Calculated properties

Ag1 Ga4 In1 S4 Se4 in P-42m / optB88-vdW / atomic volume 24.3 Å³ per atom